zincblende TeZn, H_i diffusion, singly negative / r²SCAN (remark: this method missed its lab check) / migration barrier (in all three dimensions): 1.05 eV
ordered ferroelectric HfO4Zr, Br_i diffusion, singly negative / r²SCAN (remark: In r2SCAN a form with the displaced host atom further from the guest, or the host further rearranged, lies up to 0.6 eV below the lowest compact form) / migration barrier (along [1 0 0]): 1.23 eV / upper bound on the migration barrier (within the (0 1 0) plane): 1.33 eV / upper bound on the migration barrier (in all three dimensions): 2.20 eV
bcc Nb, diffusion of niobium-site gold via niobium vacancies / r²SCAN / migration barrier (in all three dimensions): 1.09 eV / top of the highest hop in which the guest moves: 1.09 eV / activation energy of diffusion: 3.65 eV / vacancy formation energy: 2.82 eV / solute-vacancy binding energy (positive if they attract): 0.26 eV
wurtzite AlN, diffusion of nitrogen-site oxygen via nitrogen vacancies, doubly positive / r²SCAN (remark: The guest and the vacancy have formal charges of one sign, so they may repel, and be kept together only by the definition; this method missed its lab check) / migration barrier (within the (0 0 1) plane): 4.55 eV
zincblende SZn, Al_i diffusion, triply positive / r²SCAN (remark: In r2SCAN a form with the displaced host atom further from the guest, or the host further rearranged, lies up to 0.3 eV below the lowest compact form) / migration barrier (in all three dimensions): 1.69 eV
ZnO, Li migration by the vacancy mechanism, wurtzite, on Zn's site, paired with a vacancy of Zn, charge -3 / r²SCAN (remark: The guest and the vacancy have formal charges of one sign, so they may repel, and be kept together only by the definition; this method missed its lab check) / migration barrier (within the (0 0 1) plane): 1.05 eV
Ba2CaN4W [Fddd], migration of the calcium vacancy, ion charge: 2, path: the easiest / r2SCAN on a learned potential's paths / migration barrier: 2.65 eV
zincblende BN, diffusion of boron-site silicon via boron vacancies, doubly negative / CCSD(T) embedded in RPA+ (remark: this method missed its lab check) / migration barrier (in all three dimensions): 3.93 eV
rutile GeO2, K_i diffusion, singly positive / HSE / migration barrier (along [0 0 1]): 0.21 eV
HfO8Zr3 [P1], migration of the oxygen vacancy, ion charge: -2, path: the easiest / HSE06 on a learned potential's paths / migration barrier: 0.59 eV
zincblende AsGa, Mg_i diffusion, doubly positive / r²SCAN / migration barrier (in all three dimensions): 0.85 eV
zincblende CdTe, N_i diffusion, singly positive, unpaired electrons: 2 / RPA+ on HSE06's orbitals (remark: this method missed its lab check) / migration barrier (in all three dimensions): 0.98 eV